At the r2SCAN level, the (10-10) facet of Ga3CoTi2 (P6_3/mmc, No. 194) (13.0 Å film) shows a surface energy σ of 1.57 J/m2.
At the r2SCAN level, the (110) facet of CdFrI3 (C2/m, No. 12) (17.4 Å film) shows a surface energy σ of 0.08 J/m2.
According to MACE-MPA-0 (machine-learned potential), the (100) facet of Cu3Ba2O5 (Cmmm, No. 65) (4.0 Å film) has a surface energy σ of 0.63 J/m2.
At the PBEsol level, the (110) facet of CuAg4 (P4/mmm, No. 123) (8.0 Å film) shows a surface energy σ of 1.19 J/m2.
According to LAK, the (010) facet of Al4GaP4As (Cm, No. 8) (5.8 Å film) (remark: doubtful: it includes the strain energy of another functional's geometry) has a surface energy σ of 1.05 J/m2.
At the r2SCAN+SOC level, the (101) surface of BaLa4 (I4/mmm) (11.0 Å film) (remark: doubtful: it includes the strain energy of another functional's geometry) shows a surface energy σ of 0.68 J/m2.
According to N12, the (010) surface of SrZn2F6 (C2/m) (4.0 Å film) (remark: doubtful: it includes the strain energy of another functional's geometry) has a surface energy σ of 0.35 J/m2.
At the PBEsol level, the (110) facet of ZnAgGd2 (P4/mmm, No. 123) (5.1 Å film) shows a surface energy σ of 1.10 J/m2.
According to LDA, the (110) facet of InAgPdHf (F-43m, No. 216) (11.6 Å film) (remark: doubtful: it includes the strain energy of another functional's geometry) has a surface energy σ of 1.65 J/m2.
According to PBEsol, the (10-10) surface of BaIrGa2 (P63/mmc) (3.7 Å film) has a surface energy σ of 1.10 J/m2.
At the HSE06 level, the (110) facet of ZnTlLiSe2 (C2/m, No. 12) (11.6 Å film) shows a surface energy σ of 0.40 J/m2.
According to PET-MAD-S 1.6 (machine-learned potential), the (11-20) facet of Al2SrH2 (P-3m1, No. 164) (13.5 Å film) has a surface energy σ of 1.03 J/m2.
According to LDA, the (100) facet of InScN2 (Pmma, No. 51) (11.3 Å film) (remark: doubtful: it includes the strain energy of another functional's geometry) has a surface energy σ of 2.30 J/m2.
According to rVV10, the (100) facet of B5P2AsSb2 (C2, No. 5) (15.3 Å film) (remark: doubtful: it includes the strain energy of another functional's geometry) has a surface energy σ of 1.82 J/m2.
According to r2SCAN+D3(BJ)+SOC, the (110) facet of PdPtZrMg (F-43m, No. 216) (6.9 Å film) (remark: doubtful: it includes the strain energy of another functional's geometry) has a surface energy σ of 1.78 J/m2.
According to r2SCAN+rVV10, the (10-10) facet of SnZnRh4Sc2 (R-3m, No. 166) (6.4 Å film) has a surface energy σ of 2.23 J/m2.
At the SG4 level, the (100) facet of Y4SiSe3 (I4/mmm, No. 139) (8.6 Å film) (remark: doubtful: it includes the strain energy of another functional's geometry) shows a surface energy σ of 0.69 J/m2.
At the r2SCAN+D3(BJ) level, the (001) surface of SnO2 (Pnma) (16.9 Å film) shows a surface energy σ of 1.04 J/m2.
According to r2SCAN, the (10-10) facet of Co3FeSc2 (P6_3/mmc, No. 194) (4.2 Å film) has a surface energy σ of 1.95 J/m2.
At the HSE06 level, the (11-20) facet of WHfN (P3m1, No. 156) (4.7 Å film) (remark: doubtful: it includes the strain energy of another functional's geometry) shows a surface energy σ of 2.36 J/m2.
At the PET-OMAD-S (machine-learned potential) level, the (110) facet of Pd3Sc2Y (P4/mmm, No. 123) (9.4 Å film) shows a surface energy σ of 1.10 J/m2.
At the r2SCAN level, the (100) surface of ZrNi5B2 (Immm) (8.4 Å film) shows a surface energy σ of 2.64 J/m2.
According to r2SCAN, the (100) surface of AuAg5Zn6 (C2/m) (20.3 Å film) has a surface energy σ of 0.94 J/m2.
According to LDA, the (110) facet of GaNiPtRh (F-43m, No. 216) (8.4 Å film) (remark: doubtful: it includes the strain energy of another functional's geometry) has a surface energy σ of 2.00 J/m2.
At the r2SCAN+SOC level, the (110) facet of RhCaN (P4/mmm, No. 123) (10.1 Å film) shows a surface energy σ of 0.84 J/m2.
At the WC level, the (100) surface of CaCuAl (Pnma) (14.0 Å film) (remark: doubtful: it includes the strain energy of another functional's geometry) shows a surface energy σ of 1.27 J/m2.
According to PBEsol+D3(BJ), the (010) facet of Ga3In2P2Sb3 (Cm, No. 8) (6.4 Å film) (remark: doubtful: it includes the strain energy of another functional's geometry) has a surface energy σ of 0.84 J/m2.
At the PBEsol level, the (010) facet of beta-CdUO4 (14.1 Å film) shows a surface energy σ of 0.31 J/m2.
According to HSE06, the (110) surface of MgAgSn (F-43m) (13.7 Å film) (remark: doubtful: it includes the strain energy of another functional's geometry) has a surface energy σ of 0.82 J/m2.
At the PBEsol level, the (010) surface of Sr3Zn2Sn2 (Immm) (12.0 Å film) shows a surface energy σ of 0.83 J/m2.
At the WC level, the (100) surface of SnAs (I4mm) (5.9 Å film) (remark: doubtful: it includes the strain energy of another functional's geometry) shows a surface energy σ of 0.65 J/m2.
At the vdW-DF2 level, the (10-10) facet of PtRh2Mn3 (P-3m1, No. 164) (11.1 Å film) (remark: doubtful: it includes the strain energy of another functional's geometry) shows a surface energy σ of 1.74 J/m2.